{"compound": "auric oxide", "space_group": "Fdd2", "method": "mBJ", "computed energy gap [eV]": 1.93}
{"compound": "InScZnO₄", "space_group": "R3m", "system": "-1.5% [11̄00] uniaxial strain", "method": "DFT-HSE06", "computed energy gap [eV]": 3.44}
{"compound": "RbLaAsCl", "space_group": "R3m", "system": "+0.5% biaxial strain parallel to (0001)", "method": "DFT-PBEsol", "computed minimum vertical band gap [eV]": 1.737}
{"compound": "Pb₃SSe₂", "space_group": "P3̄m1", "method": "MACE-MPA-0 (machine-learned potential)", "average volume per atom [Å³ per atom]": 29.2}
{"compound": "TiTaW", "space_group": "Imma", "method": "DFT-PBEsol", "d_max from Ta to its first coordination shell [Å]": 3.211}
{"compound": "RePtSb", "space_group": "F4̄3m", "method": "DFT-PBEsol", "formation enthalpy [eV atom⁻¹]": 0.80}
{"compound": "CoPtPdNi", "space_group": "Pmmm", "method": "DFT-PBE", "computed energy gap [eV]": 0.00}
{"compound": "KScSn₂O₆", "space_group": "Amm2", "method": "DFT-r2SCAN", "calculated density [g/cm^3]": 5.220, "average nearest-neighbor distance ⟨dNN⟩ [Å]": 2.094, "unit-cell parameter a [Å]": 8.048, "unit cell dimension b [Å]": 5.641, "cell length c [Å]": 5.851, "⟨d⟩ from the Sn site to its 4 NNs [Å]": 2.021}
{"compound": "Mn6AuGaC2", "space_group": "P4/mmm", "method": "optB88-vdW", "computed energy gap [eV]": 0.00}
{"compound": "Bi2Sb2Se3Te3", "space_group": "Pm", "system": "-1.5% biaxial strain in the (001) plane, other dimensions held", "method": "DFT-HSE06", "computed minimum vertical band gap [eV]": 0.441}
{"compound": "TaMoPt₂Se₈", "space_group": "P6̄m2", "system": "-1.6% [11̄00] uniaxial strain", "method": "r²SCAN+rVV10", "average lateral strain [%]": 0.381}
{"compound": "NiHg₄", "space_group": "Im3̄m", "method": "DFT (LDA)", "remark": "without LO-TO splitting", "highest Γ-point phonon frequency [cm^-1]": 234}